DFT results

- Y8PdTe4Se3 in R-3m: r2SCAN+rVV10 imaginary part of the dielectric constant due to interband transitions at 3 eV 4.8, imaginary part of the dielectric constant due to interband transitions at 5 eV 9.1
- Mg3Ga4Al2 in C2/m: DFT-r2SCAN imaginary part of the dielectric constant due to interband transitions at 0.5 eV 41, imaginary part of the dielectric constant due to interband transitions at 0.75 eV 39, imaginary part of the dielectric constant due to interband transitions at 1 eV 38, imaginary part of the dielectric constant due to interband transitions at 1.25 eV 37, imaginary part of the dielectric constant due to interband transitions at 1.5 eV 30, imaginary part of the dielectric constant due to interband transitions at 2 eV 39
- BaAu2 in P6/mmm: DFT-r2SCAN imaginary part of the dielectric constant due to interband transitions at 3 eV 5.6, imaginary part of the dielectric constant due to interband transitions at 5 eV 5.3
- Sc4RuPd3 in P4/mmm: DFT-r2SCAN imaginary part of the dielectric constant due to interband transitions at 3 eV 7.5, imaginary part of the dielectric constant due to interband transitions at 5 eV 13
- Ti6FeGa2 in P-62m: DFT-r2SCAN imaginary part of the dielectric constant due to interband transitions at 0.5 eV 62, imaginary part of the dielectric constant due to interband transitions at 0.75 eV 38, imaginary part of the dielectric constant due to interband transitions at 1 eV 29, imaginary part of the dielectric constant due to interband transitions at 1.25 eV 25, imaginary part of the dielectric constant due to interband transitions at 1.5 eV 24, imaginary part of the dielectric constant due to interband transitions at 2 eV 20
- Ti10Si3Sb3 in P-62m: DFT-r2SCAN imaginary part of the dielectric constant due to interband transitions at 3 eV 9.6, imaginary part of the dielectric constant due to interband transitions at 5 eV 11
- Ni5GeAs2 in Immm: DFT-r2SCAN imaginary part of the dielectric constant due to interband transitions at 0.5 eV 104, imaginary part of the dielectric constant due to interband transitions at 0.75 eV 53, imaginary part of the dielectric constant due to interband transitions at 1 eV 36, imaginary part of the dielectric constant due to interband transitions at 1.25 eV 31, imaginary part of the dielectric constant due to interband transitions at 1.5 eV 26, imaginary part of the dielectric constant due to interband transitions at 2 eV 17
- CaMg3Rh2 in P6/mmm: DFT-r2SCAN imaginary part of the dielectric constant due to interband transitions at 0.5 eV 28, imaginary part of the dielectric constant due to interband transitions at 0.75 eV 45, imaginary part of the dielectric constant due to interband transitions at 1 eV 34, imaginary part of the dielectric constant due to interband transitions at 1.25 eV 16, imaginary part of the dielectric constant due to interband transitions at 1.5 eV 17, imaginary part of the dielectric constant due to interband transitions at 2 eV 12
- Ta2Ru5AlB2 in P4/mbm: DFT-r2SCAN imaginary part of the dielectric constant due to interband transitions at 0.5 eV 42, imaginary part of the dielectric constant due to interband transitions at 0.75 eV 16, imaginary part of the dielectric constant due to interband transitions at 1 eV 15, imaginary part of the dielectric constant due to interband transitions at 1.25 eV 14, imaginary part of the dielectric constant due to interband transitions at 1.5 eV 15, imaginary part of the dielectric constant due to interband transitions at 2 eV 21
- Pd3AuBi8 in R-3: r2SCAN+rVV10 imaginary part of the dielectric constant due to interband transitions at 3 eV 13, imaginary part of the dielectric constant due to interband transitions at 5 eV 4.8
- TiNb2V in P4/mmm: DFT-r2SCAN imaginary part of the dielectric constant due to interband transitions at 3 eV 18, imaginary part of the dielectric constant due to interband transitions at 5 eV 13
- VS in P-6m2: DFT-r2SCAN imaginary part of the dielectric constant due to interband transitions at 3 eV 18, imaginary part of the dielectric constant due to interband transitions at 5 eV 7.7
- Nb3Ru3Ge2Si in P31m: DFT-r2SCAN imaginary part of the dielectric constant due to interband transitions at 0.5 eV 71, imaginary part of the dielectric constant due to interband transitions at 0.75 eV 50, imaginary part of the dielectric constant due to interband transitions at 1 eV 35, imaginary part of the dielectric constant due to interband transitions at 1.25 eV 31, imaginary part of the dielectric constant due to interband transitions at 1.5 eV 27, imaginary part of the dielectric constant due to interband transitions at 2 eV 30
- SrScRh2 in P4/mmm: DFT-r2SCAN imaginary part of the dielectric constant due to interband transitions at 0.5 eV 36, imaginary part of the dielectric constant due to interband transitions at 0.75 eV 40, imaginary part of the dielectric constant due to interband transitions at 1 eV 29, imaginary part of the dielectric constant due to interband transitions at 1.25 eV 20, imaginary part of the dielectric constant due to interband transitions at 1.5 eV 13, imaginary part of the dielectric constant due to interband transitions at 2 eV 10
- Hf3ZrZn2 in P4/mmm: DFT-r2SCAN imaginary part of the dielectric constant due to interband transitions at 0.5 eV 49, imaginary part of the dielectric constant due to interband transitions at 0.75 eV 38, imaginary part of the dielectric constant due to interband transitions at 1 eV 31, imaginary part of the dielectric constant due to interband transitions at 1.25 eV 29, imaginary part of the dielectric constant due to interband transitions at 1.5 eV 30, imaginary part of the dielectric constant due to interband transitions at 2 eV 21
- Sc3MgAu4 in R-3m: DFT-r2SCAN imaginary part of the dielectric constant due to interband transitions at 0.5 eV 100, imaginary part of the dielectric constant due to interband transitions at 0.75 eV 45, imaginary part of the dielectric constant due to interband transitions at 1 eV 24, imaginary part of the dielectric constant due to interband transitions at 1.25 eV 13, imaginary part of the dielectric constant due to interband transitions at 1.5 eV 8.9, imaginary part of the dielectric constant due to interband transitions at 2 eV 6.1
- Li3Ag2Ge3 in Pn-3m: DFT-r2SCAN imaginary part of the dielectric constant due to interband transitions at 3 eV 6.2, imaginary part of the dielectric constant due to interband transitions at 5 eV 6.6
- HfZr2Rh2CuAl3 in Amm2: DFT-r2SCAN imaginary part of the dielectric constant due to interband transitions at 0.5 eV 15, imaginary part of the dielectric constant due to interband transitions at 0.75 eV 23, imaginary part of the dielectric constant due to interband transitions at 1 eV 52, imaginary part of the dielectric constant due to interband transitions at 1.25 eV 43, imaginary part of the dielectric constant due to interband transitions at 1.5 eV 35, imaginary part of the dielectric constant due to interband transitions at 2 eV 25
- HfCoAl2 in Cmcm: DFT-r2SCAN imaginary part of the dielectric constant due to interband transitions at 3 eV 11, imaginary part of the dielectric constant due to interband transitions at 5 eV 9.8
- Ag2Au2In in C2/c: DFT-r2SCAN imaginary part of the dielectric constant due to interband transitions at 0.5 eV 102, imaginary part of the dielectric constant due to interband transitions at 0.75 eV 60, imaginary part of the dielectric constant due to interband transitions at 1 eV 39, imaginary part of the dielectric constant due to interband transitions at 1.25 eV 26, imaginary part of the dielectric constant due to interband transitions at 1.5 eV 15, imaginary part of the dielectric constant due to interband transitions at 2 eV 7.6
- ScI2 in P6_3mc: r2SCAN+rVV10 imaginary part of the dielectric constant due to interband transitions at 0.5 eV 2.8, imaginary part of the dielectric constant due to interband transitions at 0.75 eV 0.84, imaginary part of the dielectric constant due to interband transitions at 1 eV 0.43, imaginary part of the dielectric constant due to interband transitions at 1.25 eV 0.35, imaginary part of the dielectric constant due to interband transitions at 1.5 eV 0.61, imaginary part of the dielectric constant due to interband transitions at 2 eV 0.27
- MgIrSb in F-43m: DFT-r2SCAN imaginary part of the dielectric constant due to interband transitions at 3 eV 6.9, imaginary part of the dielectric constant due to interband transitions at 5 eV 5.3
- PtAuIn in Pmc2_1: DFT-r2SCAN imaginary part of the dielectric constant due to interband transitions at 0.5 eV 46, imaginary part of the dielectric constant due to interband transitions at 0.75 eV 15, imaginary part of the dielectric constant due to interband transitions at 1 eV 6.5, imaginary part of the dielectric constant due to interband transitions at 1.25 eV 5.5, imaginary part of the dielectric constant due to interband transitions at 1.5 eV 8.1, imaginary part of the dielectric constant due to interband transitions at 2 eV 11
- Ho7Co4InGe12 in P4/m: DFT-r2SCAN imaginary part of the dielectric constant due to interband transitions at 0.5 eV 44, imaginary part of the dielectric constant due to interband transitions at 0.75 eV 28, imaginary part of the dielectric constant due to interband transitions at 1 eV 27, imaginary part of the dielectric constant due to interband transitions at 1.25 eV 23, imaginary part of the dielectric constant due to interband transitions at 1.5 eV 25, imaginary part of the dielectric constant due to interband transitions at 2 eV 21
- Ag6InGa2 in P-1: DFT-r2SCAN imaginary part of the dielectric constant due to interband transitions at 3 eV 8.7, imaginary part of the dielectric constant due to interband transitions at 5 eV 3.4
- Hf2ZnN in P63/mmc: DFT-r2SCAN imaginary part of the dielectric constant due to interband transitions at 3 eV 13, imaginary part of the dielectric constant due to interband transitions at 5 eV 4.7
- Ca6Mg2N in Fm-3m: DFT-r2SCAN imaginary part of the dielectric constant due to interband transitions at 3 eV 4.7, imaginary part of the dielectric constant due to interband transitions at 5 eV 3.0
- Ru2Ge in Pnma: DFT-r2SCAN imaginary part of the dielectric constant due to interband transitions at 3 eV 19, imaginary part of the dielectric constant due to interband transitions at 5 eV 9.3
- Ca8Zn2Al in Immm: DFT-r2SCAN imaginary part of the dielectric constant due to interband transitions at 0.5 eV 56, imaginary part of the dielectric constant due to interband transitions at 0.75 eV 48, imaginary part of the dielectric constant due to interband transitions at 1 eV 34, imaginary part of the dielectric constant due to interband transitions at 1.25 eV 26, imaginary part of the dielectric constant due to interband transitions at 1.5 eV 18, imaginary part of the dielectric constant due to interband transitions at 2 eV 7.7
- Ti2Nb4Mo3 in P-3m1: DFT-r2SCAN imaginary part of the dielectric constant due to interband transitions at 3 eV 19, imaginary part of the dielectric constant due to interband transitions at 5 eV 17
- Mg5AlSn4 in P4/mmm: DFT-r2SCAN imaginary part of the dielectric constant due to interband transitions at 0.5 eV 69, imaginary part of the dielectric constant due to interband transitions at 0.75 eV 44, imaginary part of the dielectric constant due to interband transitions at 1 eV 21, imaginary part of the dielectric constant due to interband transitions at 1.25 eV 11, imaginary part of the dielectric constant due to interband transitions at 1.5 eV 8.0, imaginary part of the dielectric constant due to interband transitions at 2 eV 32
- Sr3Ni2Ga3 in Cmcm: DFT-r2SCAN imaginary part of the dielectric constant due to interband transitions at 3 eV 7.6, imaginary part of the dielectric constant due to interband transitions at 5 eV 3.7